First-principles data

1. ScGeO (P4/nmm): optB86b-vdW (remark: doubtful) density of states N(E) averaged over approximately E$_F$ ± 0.2 eV 0.383 states/eV per atom
2. Au$_3$Ag (Cmmm): WC density of states N(E) averaged over approximately E$_F$ ± 0.2 eV 0.302 states/eV per atom, average Fermi velocity 11.62 10⁵ m/s
3. Ti2ZrC (P63/mmc): DFT-PBEsol density of states N(E) averaged over approximately E$_F$ ± 0.2 eV 0.687 states/eV per atom
4. Sc2Pd4ZnGa (P4/mmm): DFT-r2SCAN density of states N(E) averaged over approximately E$_F$ ± 0.2 eV 0.511 states/eV per atom